formula; space group; theory; density [g/cm³]; energy above the convex hull of competing phases [meV atom⁻¹]; cohesive energy [eV/atom]
NaCu3HfS4; P-43m; DFT (PBE); 4.48; 39; 4.16